Calculated properties

compound & space group & theory & calculated smallest direct gap [eV] \\
\hline
CdHg2ZnS4 & P3m1 & HSEsol & 1.034 \\